Computed values

* solid C8H28N8Si (SMILES CN(C)N[Si](NN(C)C)(NN(C)C)NN(C)C), molecular crystal, space group P2/c, 4 formula units per primitive cell: rev-vdW-DF2 mean Si-N bond length 1.734 Å, shortest intermolecular N-H contact 2.35 Å, shortest intermolecular C-C contact 3.18 Å, shortest intermolecular H-H contact 2.21 Å